- Mg₃Cd₂Be₃S₈ (Cmm2): TPSS electron effective mass 0.26 electron masses
- Mg₂BiSb₃O₁₂ (Cmm2): r2SCAN electron effective mass 0.30 electron masses
- hexagonal LiO (P63/mmc): PBE electron effective mass 0.91 electron masses
- SnSiO4 (Pmn21): mBJ electron effective mass 0.36 electron masses
- Mg3ZnO4 (Cmmm): mBJ electron effective mass 0.39 electron masses
- AuAlSe₂ (Pmn2₁): PBEsol+D3(BJ) (remark: doubtful: the gap is so narrow that the bands may be inverted) electron effective mass 0.26 electron masses
- HfZrO₂STe (P2₁): PBE electron effective mass 0.76 electron masses
- GeCSi₄ (P1̄): PBE electron effective mass 0.27 electron masses
- Sn₃ZnO₄ (Pmm2): r2SCAN+D3(BJ) electron effective mass 0.47 electron masses
- WMoS2Se2 (Cm), sheet, 2 layers: r2SCAN+D3(BJ) (remark: doubtful) electron effective mass 0.46 electron masses
- Al₂In₂P₂AsSb (Pmm2): PBE electron effective mass 0.07 electron masses
- WMoSSe₃ (Cm), sheet, number of layers: 1: PBE+D3(BJ) (remark: doubtful) electron effective mass 0.51 electron masses
- HfSnGeSi₃N₈ (Pm): PBE electron effective mass 0.36 electron masses
- Ga₄Se₃S₃ (P1): PBE+D4 electron effective mass 0.17 electron masses
- Cd₂HgCl₆ (C2/m): GLLB-SC electron effective mass 0.60 electron masses
- H₂Zn₄AsPO₁₀ (P1): LDA electron effective mass 0.40 electron masses
- GeSb₂Se₄ (R3m): rev-vdW-DF2 (remark: doubtful: the gap is so narrow that the bands may be inverted) electron effective mass 0.15 electron masses
- KRbSr₂Cl₆ (Cmmm): LDA electron effective mass 0.43 electron masses
- Li₄SeSO₈ (P1̄): PBE electron effective mass 1.05 electron masses
- Cd₃ZnSe₄ (Cm): PBEsol+D3(BJ) electron effective mass 0.07 electron masses
- Mg₂Hg₂SeS₃ (Fmm2): PBEsol electron effective mass 0.12 electron masses
- ScIn₂Ga₃Al₆P₁₂ (P1): LDA electron effective mass 0.29 electron masses
- Rb₂Au₂I₃Cl₃ (P1): revTPSS electron effective mass 0.15 electron masses
- Sn₂SiGeO₈ (Pmmm): PBEsol electron effective mass 0.22 electron masses